First-principles data

Within optB88-vdW//rev-vdW-DF2, CH$_{3}$OH* → CH$_{2}$OH* + H* on Ru(0001) with 3.1 Me-amd per nm² (1.59 nm² cell, Me-amd: N,N'-dimethylacetamidinate) (remark: the same calculation in rev-vdW-DF2 missed its lab check on clean surfaces' barriers; it binds differently on the clean surface; the clean surface's cell may differ in width) is found to have an E$_{TS}$(covered) − E$_{TS}$(clean), both relative to the gas phase of 0.55 eV. the reaction MoO2(acac)2* → MoO2(acac)* + acac* on Mo(110) precovered with 14.3 Zn per nm² (1.75 nm² cell, acac: acetylacetonate) was studied in rev-vdW-DF2 (remark: this method missed its lab check on clean surfaces' barriers; DFT didn't follow the whole path; it binds differently on the clean surface), where its E$_{TS}$(covered) − E$_{TS}$(clean), both relative to the gas phase equals 5.35 eV.